Computed values

gaseous Al(OAc)3⁻, doublet, rearranged, anion of: tris(acetato)aluminium / ωB97X-D3(BJ) (remark: the ion is at best metastable) / zero-point energy 4.216 eV